Relaxed structures from a DFT study of Sb on Al's site in LaAlO3 (R-3c)

They can include metastable forms and reference structures, such as a clean host or a free molecule. Learned potentials proposed many of the starting structures, and made any amorphous part.

A periodic cell (Al31La32O96Sb, charge +2), relaxed in HSE06:
160
Lattice="0 0 -13.0697 0 -12.3752 4.3566 -10.7172 6.1876 4.3566" pbc="T T T"
O -1.418 -0.616 -11.965
La -2.671 1.532 -11.967
O -1.237 -7.118 -9.785
La -2.582 -4.563 -9.767
O -0.146 -4.642 -9.797
O -1.265 -2.198 -9.804
La -5.36 0.015 -9.786
O -2.852 -0.011 -9.79
La -0.011 -0.001 -9.814
O -6.6 2.171 -9.787
Al -2.646 -7.752 -8.686
Al -5.362 -3.056 -8.687
Al -0.001 -3.094 -8.713
Al -2.68 1.548 -8.713
O -1.432 -8.683 -7.617
O -2.492 -6.201 -7.608
O -4.109 -4.034 -7.645
O -6.782 -3.696 -7.608
O -1.425 -3.73 -7.633
La -8.045 -1.539 -7.613
O -5.163 -1.537 -7.619
La -2.672 -1.532 -7.61
O -6.794 0.61 -7.625
O -1.44 0.629 -7.605
O -4.115 0.938 -7.626
O -7.864 3.087 -7.61
La -5.36 3.085 -7.632
O -9.459 5.256 -7.637
La -5.359 -6.188 -7.511
Al -0.001 -9.282 -6.535
Al -8.037 -4.638 -6.535
Al -2.679 -4.643 -6.535
Al -10.715 -0.002 -6.533
Al -5.359 0 -6.535
Al -0.004 0.002 -6.537
Al -8.04 4.643 -6.535
O -3.925 -9.906 -5.463
O -6.61 -5.274 -5.451
O -2.855 -3.088 -5.461
O -9.279 -0.63 -5.465
La -8.047 1.532 -5.46
O -5.556 1.537 -5.451
La -2.674 1.539 -5.457
O -1.244 -10.219 -5.443
O -5.524 -7.73 -5.448
La -2.673 -7.74 -5.438
O -0.189 -7.734 -5.445
O -3.941 -5.561 -5.448
O -1.26 -5.256 -5.433
La -10.705 -3.101 -5.429
O -8.215 -3.105 -5.431
La -5.359 -3.085 -5.438
La -0.013 -3.102 -5.429
O -6.604 -0.938 -5.445
O -1.244 -0.919 -5.433
O -3.925 -0.61 -5.446
O -9.294 3.729 -5.437
Al -5.359 -6.188 -4.357
Al -0.002 -6.187 -4.357
Al -8.039 -1.548 -4.357
Al -2.681 -1.548 -4.357
Al -5.357 3.056 -4.384
O -2.504 -9.27 -3.283
La -0.014 -9.274 -3.284
O -4.108 -7.102 -3.263
O -6.778 -6.814 -3.265
O -1.424 -6.805 -3.253
O -10.53 -4.641 -3.269
La -8.046 -4.636 -3.276
O -5.195 -4.646 -3.265
La -2.672 -4.637 -3.276
O -6.794 -2.469 -3.25
O -1.437 -2.483 -3.266
O -9.475 -2.157 -3.271
O -4.118 -2.172 -3.283
La -10.708 0.001 -3.257
O -7.867 0.011 -3.281
La -5.359 -0.015 -3.285
O -2.507 -0.012 -3.252
La -0.018 -0.001 -3.254
O -9.454 2.198 -3.266
O -4.105 2.154 -3.282
O -10.573 4.641 -3.273
La -8.137 4.562 -3.303
O -6.772 2.488 -3.248
Al -2.682 -7.737 -2.179
Al -5.357 -3.094 -2.179
Al -0.001 -3.094 -2.178
Al -8.042 1.545 -2.177
Al -2.68 1.543 -2.18
La -5.359 -6.188 -1.203
O -0.144 -10.827 -1.088
O -3.937 -8.679 -1.106
O -1.262 -8.368 -1.083
O -6.61 -8.342 -1.068
O -8.227 -6.174 -1.106
O -2.868 -6.195 -1.066
O -6.597 -4.028 -1.066
O -1.232 -4.034 -1.094
O -9.287 -3.692 -1.097
O -3.912 -3.711 -1.108
O -5.519 -1.551 -1.081
La -8.048 -1.532 -1.103
La -2.676 -1.538 -1.1
O -0.189 -1.549 -1.086
O -9.301 0.616 -1.106
O -3.949 0.647 -1.088
O -6.625 0.899 -1.087
La -5.34 2.969 -1.055
O -8.224 3.082 -1.072
Al -0.001 -9.282 0
Al -8.073 -4.624 -0.027
Al -2.648 -4.62 -0.027
Al -5.359 0 0
Al 0 -0.001 0
Al -8.07 4.619 0.027
O -1.415 -9.928 1.084
O -5.096 -7.752 1.07
La -2.564 -7.78 1.054
O -6.849 -5.634 1.073
O -1.451 -5.56 1.111
O -9.482 -5.258 1.072
O -4.138 -5.176 1.069
O -7.859 -3.115 1.109
O -2.495 -3.083 1.072
La -5.379 -2.97 1.054
O -9.457 -0.928 1.079
O -4.094 -0.9 1.086
O -6.77 -0.647 1.088
O -10.53 1.548 1.086
La -8.043 1.538 1.1
O -5.2 1.55 1.08
O -6.807 3.711 1.108
O -9.486 4.034 1.094
Sb -5.36 -6.188 2.178
Al -8.039 -1.544 2.18
Al -2.677 -1.546 2.176
Al -5.362 3.094 2.178
O -2.86 -9.261 3.248
O -9.268 -6.816 3.245
O -3.947 -2.489 3.248
O -1.262 -11.447 3.277
O -6.581 -7.201 3.287
O -3.87 -6.742 3.282
La -8.156 -4.595 3.302
O -5.623 -4.624 3.286
O -9.304 -2.447 3.273
O -6.614 -2.155 3.282
La -10.701 0 3.253
O -8.212 0.012 3.251
O -9.282 2.483 3.266
La -8.047 4.636 3.275
Al -8.038 1.547 4.356
O -4.121 -8.348 5.422
O -7.851 -6.18 5.422
O -9.457 -4.008 5.439
O -10.575 -1.549 5.445
O -9.475 0.919 5.433
La -10.705 3.102 5.429
O -9.295 -5.571 7.609

A periodic cell (Al31La32O96Sb), relaxed in HSE06:
160
Lattice="0 0 -13.0697 0 -12.3752 4.3566 -10.7172 6.1876 4.3566" pbc="T T T"
O -1.43 -0.606 -11.965
O -0.157 -4.634 -9.808
O -1.246 -2.188 -9.824
O -2.858 -0.014 -9.778
La -0.005 0 -9.801
O -6.597 2.172 -9.778
O -5.084 -1.561 -7.676
O -6.847 0.543 -7.675
O -4.145 1.018 -7.676
O -1.45 -8.683 -7.633
O -2.505 -6.209 -7.6
La -0.021 -6.19 -7.626
O -4.094 -4.034 -7.633
O -1.405 -3.755 -7.637
O -6.783 -3.71 -7.577
La -2.593 -1.583 -7.641
O -1.434 0.622 -7.576
O -7.86 3.088 -7.577
O -9.471 5.253 -7.624
Al -0.01 -9.281 -6.524
Al -2.664 -4.656 -6.532
Sb -5.358 -0.001 -6.349
O -6.891 -1.372 -5.637
O -3.402 -0.64 -5.638
O -5.781 2.011 -5.636
O -3.902 -9.892 -5.488
O -5.52 -7.72 -5.466
La -2.684 -7.727 -5.452
O -3.946 -5.554 -5.451
O -1.244 -10.232 -5.444
O -0.221 -7.751 -5.429
O -6.625 -5.279 -5.434
O -1.246 -5.295 -5.441
La -5.336 -3.207 -5.439
O -2.792 -3.146 -5.426
O -9.367 -0.649 -5.426
La -8.148 1.583 -5.439
O -9.296 3.736 -5.433
O -8.416 -3.269 -5.311
O -0.998 -1.014 -5.311
Al -2.668 -10.816 -4.362
Al -5.361 -6.188 -4.358
Al -2.571 -1.577 -4.35
Al -10.716 3.096 -4.358
Al -8.119 -1.626 -4.35
O -4.147 -2.127 -3.353
O -7.808 0.014 -3.352
O -4.123 2.114 -3.351
O -2.497 -9.263 -3.278
La -5.371 -9.189 -3.284
O -4.084 -7.074 -3.28
O -6.78 -6.823 -3.277
La -8.057 -4.656 -3.259
La -2.668 -4.657 -3.27
O -10.528 -4.635 -3.272
O -5.191 -4.633 -3.275
O -9.456 2.171 -3.274
O -10.558 4.642 -3.276
O -1.409 -6.798 -3.243
O -6.823 -2.487 -3.238
O -1.453 -2.522 -3.204
O -9.496 -2.122 -3.205
O -2.473 -0.024 -3.239
O -6.781 2.512 -3.238
La -5.359 0 -3.139
Al -8.044 -7.694 -2.156
Al -2.674 -7.713 -2.175
Al -5.363 -3.085 -2.197
Al -8.029 1.546 -2.197
Al -2.685 1.539 -2.197
La -2.593 -10.752 -1.082
O -0.153 -10.833 -1.077
O -3.917 -8.581 -1.07
O -1.255 -8.375 -1.096
O -2.83 -6.167 -1.084
La -0.005 -6.196 -1.095
O -8.289 -6.112 -1.13
La -5.339 -6.133 -1.078
O -1.215 -4.052 -1.073
O -6.596 -4.001 -1.067
O -9.296 -3.674 -1.065
O -3.906 -3.695 -1.132
La -8.04 -1.56 -1.092
O -0.209 -1.574 -1.064
O -5.511 -1.538 -1.099
La -2.667 -1.542 -1.092
O -9.284 0.59 -1.131
O -3.95 0.636 -1.099
O -6.614 0.901 -1.1
La -10.679 3.049 -1.078
O -8.204 3.071 -1.067
O -6.66 -8.094 -0.956
Al 0.001 -9.284 -0.001
Al -5.387 -9.173 0.007
Al -8.045 -4.63 0.002
Al -2.667 -4.627 -0.006
Al -10.712 -0.018 -0.006
Al -5.359 0 0.018
Al -0.006 -0.012 0.002
O -1.431 -9.913 1.082
La -8.042 -7.71 1.097
La -2.671 -7.716 1.087
O -6.789 -5.581 1.086
O -1.446 -5.555 1.114
O -9.471 -5.253 1.088
O -4.117 -5.231 1.08
La -10.708 -3.092 1.081
O -7.849 -3.099 1.105
La -5.357 -3.082 1.092
O -2.498 -3.074 1.058
La -0.006 -3.087 1.081
O -9.452 -0.94 1.059
O -4.101 -0.907 1.09
O -6.774 -0.636 1.089
O -10.511 1.54 1.079
La -8.029 1.54 1.092
O -5.202 1.543 1.089
La -2.69 1.543 1.092
O -6.799 3.706 1.106
O -9.477 4.029 1.085
O -5.128 -7.731 1.151
Al -10.679 -6.203 2.201
Al -5.353 -6.179 2.189
Al -0.021 -6.194 2.181
Al -8.039 -1.546 2.174
Al -2.68 -1.548 2.174
Al -10.713 3.084 2.189
Al -5.357 3.094 2.174
O -2.884 -9.271 3.226
O -9.185 -6.782 3.225
O -9.309 -2.468 3.246
O -3.935 -2.503 3.226
O -8.237 0.019 3.226
O -1.275 -11.447 3.289
La -5.369 -9.273 3.265
La -0.058 -9.292 3.278
O -6.571 -7.129 3.292
O -1.283 -7.102 3.272
O -3.922 -6.762 3.283
La -8.035 -4.636 3.269
O -5.559 -4.636 3.269
La -2.67 -4.641 3.261
O -6.62 -2.159 3.291
La -5.359 0 3.267
O -9.272 2.491 3.268
La -8.035 4.636 3.268
Al -8.025 -7.734 4.358
Al -2.698 -7.731 4.35
Al -5.354 -3.11 4.351
Al -8.054 1.55 4.351
O -4.127 -8.36 5.414
O -7.852 -6.187 5.444
La -5.362 -6.196 5.438
O -9.457 -4.006 5.438
La -8.112 -1.603 5.429
O -10.588 -1.546 5.432
O -9.485 0.922 5.436
La -10.695 -6.197 5.454
Al -8.071 -4.666 6.558
O -9.318 -5.67 7.583

A periodic cell (Al31La32O96Sb, charge +2), relaxed in DD-r2SCAN (22.6% exact exchange):
160
Lattice="0 0 -13.0462 0 -12.3347 4.3487 -10.6821 6.1673 4.3487" pbc="T T T"
O -1.398 -0.647 -11.947
La -2.661 1.53 -11.946
O -1.254 -7.062 -9.77
O -0.118 -4.625 -9.781
O -1.276 -2.216 -9.784
La -5.343 0.015 -9.771
O -2.807 -0.009 -9.776
La -0.011 0.002 -9.794
O -6.599 2.196 -9.772
La -8.021 4.62 -9.776
La -2.575 -4.555 -9.748
Al -2.637 -7.726 -8.671
Al -0.001 -3.084 -8.697
Al -5.344 -3.046 -8.671
Al -2.671 1.542 -8.697
O -1.407 -8.619 -7.603
O -2.523 -6.179 -7.597
O -4.077 -3.988 -7.628
O -6.743 -3.721 -7.598
O -1.402 -3.746 -7.617
La -8.015 -1.532 -7.599
O -5.187 -1.533 -7.604
La -2.666 -1.527 -7.598
O -6.751 0.642 -7.61
O -1.414 0.656 -7.596
O -4.08 0.899 -7.611
O -7.875 3.079 -7.597
La -5.342 3.073 -7.618
O -9.411 5.271 -7.62
La -5.342 -6.167 -7.497
Al -0.001 -9.251 -6.522
Al -8.011 -4.623 -6.522
Al -2.67 -4.628 -6.522
Al -10.68 -0.002 -6.521
Al -5.342 0 -6.522
Al -0.004 0.002 -6.524
Al -8.014 4.627 -6.523
O -1.261 -10.15 -5.433
O -3.932 -9.904 -5.448
O -5.471 -7.704 -5.438
La -2.662 -7.715 -5.427
O -0.148 -7.708 -5.435
O -3.945 -5.512 -5.437
O -6.607 -5.286 -5.439
O -1.273 -5.272 -5.425
La -10.669 -3.091 -5.422
O -8.151 -3.092 -5.425
La -5.341 -3.073 -5.427
O -2.809 -3.079 -5.448
La -0.013 -3.092 -5.422
O -6.603 -0.9 -5.434
O -1.259 -0.885 -5.425
O -9.27 -0.656 -5.449
O -3.932 -0.643 -5.435
La -8.017 1.527 -5.447
O -5.496 1.533 -5.441
La -2.668 1.532 -5.446
O -9.282 3.746 -5.428
Al -5.339 3.046 -4.374
Al -5.342 -6.167 -4.348
Al -0.001 -6.167 -4.348
Al -8.012 -1.543 -4.348
Al -2.672 -1.542 -4.348
O -2.533 -9.243 -3.271
La -0.014 -9.245 -3.274
O -4.077 -7.049 -3.258
O -6.738 -6.823 -3.259
O -10.536 -4.627 -3.261
La -8.021 -4.62 -3.269
O -5.212 -4.631 -3.258
La -2.662 -4.621 -3.269
O -1.412 -2.441 -3.26
O -9.423 -2.185 -3.264
O -4.084 -2.197 -3.273
La -10.673 -0.002 -3.251
O -7.876 0.008 -3.269
La -5.341 -0.015 -3.274
O -9.407 2.215 -3.261
O -4.074 2.181 -3.273
O -10.565 4.625 -3.264
La -8.108 4.554 -3.297
O -1.402 -6.817 -3.25
O -6.751 -2.431 -3.248
O -2.534 -0.01 -3.248
La -0.016 -0.003 -3.249
O -6.735 2.447 -3.246
Al -2.672 -7.712 -2.175
Al -5.339 -3.083 -2.175
Al -0.001 -3.084 -2.174
Al -8.015 1.54 -2.172
Al -2.671 1.538 -2.175
La -5.342 -6.168 -1.2
O -0.114 -10.79 -1.086
O -3.941 -8.614 -1.098
O -1.273 -8.369 -1.081
O -6.606 -8.347 -1.068
O -8.161 -6.156 -1.1
O -2.821 -6.173 -1.068
O -6.596 -3.982 -1.066
O -1.25 -3.984 -1.091
O -9.277 -3.716 -1.093
O -3.922 -3.731 -1.1
La -8.023 -1.53 -1.099
O -5.468 -1.544 -1.08
La -2.664 -1.535 -1.097
O -0.148 -1.542 -1.085
O -9.286 0.647 -1.098
O -3.951 0.671 -1.085
O -6.617 0.873 -1.084
La -5.328 2.965 -1.051
O -8.158 3.076 -1.074
Al -0.001 -9.251 0.001
Al -8.046 -4.609 -0.026
Al -2.64 -4.605 -0.026
Al -5.342 0 0.001
Al 0 0 0
Al -8.044 4.604 0.027
O -1.395 -9.92 1.083
La -2.562 -7.757 1.052
O -5.13 -7.729 1.071
O -6.801 -5.571 1.072
O -1.425 -5.514 1.104
O -9.429 -5.273 1.074
O -4.097 -5.203 1.069
O -7.868 -3.102 1.104
O -2.525 -3.076 1.075
La -5.355 -2.965 1.052
O -9.409 -0.894 1.08
O -4.067 -0.873 1.085
O -6.732 -0.672 1.086
O -10.535 1.542 1.087
La -8.019 1.534 1.098
O -5.216 1.543 1.082
O -6.762 3.73 1.101
O -9.434 3.984 1.092
Sb -5.342 -6.168 2.175
Al -8.012 -1.539 2.176
Al -2.668 -1.54 2.173
Al -5.344 3.083 2.176
O -2.816 -9.233 3.246
O -9.258 -6.821 3.246
O -3.949 -2.447 3.248
O -8.149 0.009 3.249
O -1.274 -11.441 3.27
O -6.586 -7.132 3.281
O -3.882 -6.764 3.278
La -8.121 -4.578 3.298
O -5.553 -4.606 3.279
O -9.288 -2.415 3.267
O -6.61 -2.181 3.275
La -10.667 0.003 3.25
O -9.272 2.441 3.262
Al -8.012 1.542 4.35
O -4.087 -8.353 5.416
O -7.863 -6.162 5.418
O -9.41 -3.966 5.431
O -10.57 -1.545 5.436
O -9.424 0.885 5.427
La -10.67 3.092 5.423
O -9.282 -5.518 7.6

A periodic cell (Al31La32O96Sb), relaxed in DD-r2SCAN (22.6% exact exchange):
160
Lattice="0 0 -13.0462 0 -12.3347 4.3487 -10.6821 6.1673 4.3487" pbc="T T T"
O -1.412 -0.632 -11.945
O -0.133 -4.62 -9.789
O -1.254 -2.205 -9.807
O -2.819 -0.012 -9.762
La -0.005 0.002 -9.781
O -6.593 2.19 -9.762
O -5.108 -1.551 -7.652
O -6.802 0.573 -7.651
O -4.116 0.979 -7.652
O -1.428 -8.626 -7.616
O -2.528 -6.186 -7.589
La -0.02 -6.173 -7.612
O -4.067 -3.991 -7.614
O -1.388 -3.765 -7.622
O -6.748 -3.718 -7.562
La -2.589 -1.583 -7.632
O -1.419 0.641 -7.562
O -7.859 3.077 -7.562
O -9.426 5.259 -7.608
Al -0.011 -9.251 -6.51
Al -2.655 -4.642 -6.517
Sb -5.342 0 -6.33
O -6.895 -1.332 -5.635
O -3.411 -0.678 -5.635
O -5.719 2.009 -5.634
O -3.912 -9.887 -5.469
O -5.476 -7.693 -5.457
O -1.259 -10.17 -5.432
La -2.672 -7.703 -5.44
O -0.186 -7.725 -5.417
O -3.946 -5.514 -5.44
O -6.615 -5.281 -5.424
O -1.255 -5.306 -5.433
La -5.323 -3.186 -5.426
O -2.749 -3.144 -5.409
O -9.361 -0.673 -5.409
La -8.11 1.576 -5.426
O -9.278 3.742 -5.424
O -8.36 -3.255 -5.305
O -1.014 -0.986 -5.305
Al -2.662 -10.783 -4.351
Al -5.343 -6.165 -4.35
Al -8.095 -1.62 -4.342
Al -2.563 -1.574 -4.342
Al -10.68 3.083 -4.35
La -5.347 -9.159 -3.283
O -2.523 -9.235 -3.266
O -4.059 -7.028 -3.273
O -6.745 -6.821 -3.27
O -10.526 -4.621 -3.265
La -8.032 -4.639 -3.252
O -5.201 -4.619 -3.267
La -2.657 -4.639 -3.263
O -4.114 -2.148 -3.341
O -7.816 0.01 -3.34
O -4.096 2.138 -3.34
O -9.412 2.187 -3.266
O -10.547 4.625 -3.27
O -1.392 -6.805 -3.24
O -6.779 -2.451 -3.243
O -1.431 -2.483 -3.196
O -9.448 -2.146 -3.197
O -2.501 -0.019 -3.243
O -6.747 2.47 -3.243
La -5.342 0 -3.138
Al -8.018 -7.67 -2.151
Al -2.666 -7.687 -2.169
Al -5.345 -3.076 -2.192
Al -8.004 1.541 -2.192
Al -2.677 1.535 -2.192
O -0.133 -10.797 -1.075
La -2.592 -10.725 -1.077
O -3.916 -8.518 -1.06
O -1.265 -8.369 -1.092
La -0.006 -6.171 -1.091
O -8.234 -6.095 -1.123
La -5.325 -6.117 -1.078
O -2.79 -6.143 -1.084
O -6.593 -3.963 -1.069
O -1.23 -4.007 -1.069
O -9.283 -3.691 -1.062
O -3.912 -3.707 -1.124
La -8.017 -1.555 -1.089
O -0.175 -1.568 -1.062
O -5.467 -1.534 -1.095
La -2.658 -1.539 -1.089
O -9.267 0.615 -1.123
O -3.95 0.658 -1.095
O -6.608 0.876 -1.096
La -10.648 3.043 -1.078
O -8.148 3.065 -1.069
O -6.651 -8.095 -0.957
Al -0.003 -9.254 -0.001
Al -5.368 -9.141 0.007
Al -8.021 -4.615 0.003
Al -2.66 -4.612 -0.004
Al -10.677 -0.017 -0.004
Al -5.342 0 0.018
Al -0.006 -0.013 0.003
O -1.413 -9.903 1.082
La -8.015 -7.686 1.096
La -2.667 -7.69 1.085
O -6.753 -5.535 1.084
O -1.424 -5.511 1.109
O -9.428 -5.26 1.089
O -4.087 -5.244 1.08
La -10.675 -3.081 1.084
O -7.855 -3.088 1.101
La -5.34 -3.074 1.09
O -2.524 -3.067 1.062
La -0.007 -3.078 1.084
O -9.407 -0.907 1.063
O -4.074 -0.879 1.089
O -6.738 -0.659 1.089
O -10.511 1.535 1.08
La -8.005 1.535 1.09
O -5.215 1.538 1.089
La -2.681 1.538 1.09
O -6.76 3.72 1.102
O -9.43 3.989 1.084
O -5.148 -7.705 1.152
Al -10.646 -6.182 2.198
Al -5.337 -6.159 2.187
Al -0.023 -6.173 2.18
Al -8.013 -1.541 2.171
Al -2.672 -1.543 2.171
Al -10.679 3.075 2.187
Al -5.341 3.084 2.171
O -2.846 -9.243 3.226
O -9.173 -6.783 3.225
O -3.937 -2.463 3.229
O -9.295 -2.438 3.24
O -8.176 0.015 3.229
O -1.285 -11.438 3.279
La -0.054 -9.261 3.271
La -5.351 -9.241 3.26
O -6.568 -7.076 3.287
O -1.298 -7.054 3.265
O -3.927 -6.77 3.279
La -8.008 -4.624 3.265
O -5.508 -4.619 3.266
La -2.666 -4.628 3.258
O -6.613 -2.179 3.284
La -5.342 0 3.262
O -9.258 2.453 3.265
La -8.013 4.621 3.265
Al -2.689 -7.706 4.344
Al -5.338 -3.097 4.347
Al -8.026 1.545 4.347
Al -7.999 -7.708 4.351
O -4.096 -8.36 5.411
La -10.662 -6.177 5.445
O -7.855 -6.166 5.438
La -5.344 -6.175 5.433
O -9.416 -3.972 5.428
La -8.089 -1.592 5.414
O -10.58 -1.542 5.424
O -9.436 0.891 5.431
Al -8.044 -4.65 6.547
O -9.3 -5.625 7.575

A periodic cell (Al31La32O96Sb, charge +2), relaxed in r2SCAN:
160
Lattice="0 0 -13.1111 0 -12.3986 4.3704 -10.7375 6.1993 4.3704" pbc="T T T"
O -1.41 -0.639 -12.004
La -2.675 1.537 -12.005
O -1.252 -7.11 -9.817
La -2.589 -4.575 -9.798
O -0.129 -4.649 -9.83
O -1.278 -2.218 -9.832
La -5.37 0.015 -9.818
O -2.835 -0.009 -9.823
La -0.01 0.001 -9.843
O -6.626 2.197 -9.819
La -8.062 4.645 -9.824
Al -2.65 -7.767 -8.712
Al -5.371 -3.061 -8.712
Al -0.001 -3.1 -8.74
Al -2.685 1.55 -8.74
O -4.104 -4.021 -7.668
O -1.415 -3.756 -7.655
La -5.37 3.09 -7.656
O -9.465 5.286 -7.66
O -1.421 -8.678 -7.641
O -2.521 -6.213 -7.632
O -6.783 -3.726 -7.633
La -8.058 -1.541 -7.637
O -5.198 -1.541 -7.641
La -2.679 -1.535 -7.635
O -6.794 0.632 -7.649
O -1.429 0.648 -7.632
O -4.109 0.917 -7.649
O -7.902 3.093 -7.633
La -5.369 -6.199 -7.535
Al -0.001 -9.299 -6.555
Al -2.684 -4.652 -6.554
Al -8.053 -4.647 -6.554
Al -10.735 -0.002 -6.553
Al -5.369 0 -6.555
Al -0.004 0.002 -6.557
Al -8.055 4.651 -6.556
O -1.26 -10.216 -5.459
O -3.945 -9.945 -5.477
La -2.677 -7.755 -5.454
O -5.512 -7.744 -5.466
O -0.164 -7.748 -5.463
O -3.96 -5.55 -5.464
O -6.635 -5.303 -5.466
O -1.274 -5.287 -5.45
O -8.207 -3.109 -5.45
La -5.369 -3.09 -5.454
O -2.837 -3.094 -5.477
O -6.63 -0.917 -5.461
O -1.259 -0.9 -5.451
O -9.31 -0.649 -5.477
O -3.945 -0.632 -5.461
La -8.06 1.535 -5.475
O -5.54 1.54 -5.469
La -2.681 1.541 -5.473
O -9.324 3.756 -5.455
La -10.725 -3.107 -5.448
La -0.013 -3.108 -5.448
Al -5.369 -6.199 -4.37
Al -0.001 -6.199 -4.37
Al -8.054 -1.551 -4.37
Al -2.686 -1.55 -4.37
Al -5.367 3.06 -4.397
O -2.532 -9.29 -3.289
La -0.014 -9.292 -3.291
O -4.104 -7.096 -3.274
O -6.779 -6.849 -3.275
O -1.415 -6.84 -3.264
O -10.575 -4.651 -3.277
O -5.227 -4.655 -3.274
La -8.062 -4.644 -3.286
La -2.677 -4.645 -3.286
O -6.794 -2.454 -3.263
O -1.426 -2.467 -3.277
O -9.479 -2.183 -3.28
O -4.113 -2.197 -3.291
La -10.729 -0.001 -3.267
O -7.904 0.009 -3.287
La -5.369 -0.015 -3.291
O -2.534 -0.011 -3.262
La -0.017 -0.002 -3.265
O -9.461 2.217 -3.277
O -4.101 2.178 -3.292
O -6.775 2.471 -3.261
O -10.61 4.649 -3.28
La -8.15 4.575 -3.312
Al -2.686 -7.752 -2.185
Al -5.367 -3.1 -2.185
Al -0.001 -3.1 -2.185
Al -8.057 1.548 -2.183
Al -2.685 1.546 -2.186
La -5.369 -6.2 -1.204
O -0.125 -10.846 -1.092
O -3.955 -8.673 -1.106
O -6.634 -8.378 -1.072
O -1.275 -8.402 -1.086
O -8.218 -6.186 -1.108
O -2.849 -6.206 -1.072
O -6.623 -4.014 -1.07
O -1.248 -4.018 -1.097
O -9.318 -3.721 -1.099
O -3.933 -3.738 -1.108
O -5.508 -1.552 -1.086
O -0.164 -1.55 -1.091
La -8.064 -1.537 -1.105
La -2.679 -1.542 -1.102
O -9.329 0.638 -1.105
O -3.966 0.666 -1.09
O -6.646 0.886 -1.089
La -5.353 2.979 -1.057
O -8.216 3.09 -1.078
Al -0.001 -9.299 0.001
Al -8.089 -4.632 -0.027
Al -2.652 -4.628 -0.027
Al -5.369 0 0.001
Al 0 0 0
Al -8.087 4.628 0.028
O -1.408 -9.963 1.088
O -5.136 -7.773 1.074
La -2.573 -7.795 1.058
O -6.85 -5.616 1.074
O -1.439 -5.553 1.111
O -9.487 -5.289 1.077
O -4.125 -5.211 1.072
O -7.896 -3.119 1.111
O -2.523 -3.091 1.079
La -5.386 -2.979 1.058
O -9.464 -0.911 1.084
O -4.092 -0.887 1.09
O -6.773 -0.666 1.091
O -10.575 1.55 1.092
La -8.06 1.542 1.103
O -5.231 1.552 1.087
O -6.806 3.738 1.109
O -9.491 4.018 1.098
Sb -5.369 -6.199 2.186
Al -8.054 -1.546 2.187
Al -2.682 -1.548 2.184
Al -5.372 3.099 2.186
O -1.275 -11.488 3.288
O -2.843 -9.28 3.261
O -6.614 -7.188 3.3
O -9.3 -6.846 3.26
O -3.889 -6.783 3.298
La -8.166 -4.604 3.313
O -5.603 -4.626 3.298
O -3.964 -2.471 3.262
O -9.331 -2.436 3.283
O -6.638 -2.179 3.293
La -10.722 0.002 3.266
O -8.205 0.011 3.263
O -9.312 2.467 3.278
Al -8.053 1.55 4.371
O -4.116 -8.385 5.442
O -7.89 -6.194 5.444
La -10.725 3.108 5.449
O -9.464 -3.997 5.457
O -10.614 -1.553 5.463
O -9.48 0.9 5.452
O -9.324 -5.559 7.636
